First-principles data

Sr3Ga3NbSi2O14 in P321; HSE; theoretical smallest direct band-gap energy Eg,dir 5.50 eV; theoretical band gap including spin-orbit coupling 5.40 eV; ρ 4.61 g/cm³; ΔE vs. competing phases -10 meV atom⁻¹; vs experimental value: density = 4.65 g/cm³ (langasite type, single crystal, 298 K)
Ag₂In₂TeSe₃ in No. 5; HSE; theoretical smallest direct band-gap energy Eg,dir 0.94 eV; ρ 5.67 g/cm³; ΔE vs. competing phases 8 meV atom⁻¹
LaPdSbO₆ in No. 149; HSE; theoretical smallest direct band-gap energy Eg,dir 3.56 eV
InSiS₃ in No. 162; HSE; theoretical smallest direct band-gap energy Eg,dir 2.92 eV